crystal, case, theory, remark, ¹⁷O quadrupole coupling constant (C_Q) [MHz]
low-density amorphous structure of InGaZnO4 at 4.75 grams per cubic centimetre, "O atom (bonded to 2 In and 1 Ga at 1.81 to 2.22 Å), defect-free, quenched sample 8", r2SCAN with semicore states, "such values missed their lab check; a learned potential made the glass; the sign means little, as η is near 1", -5.34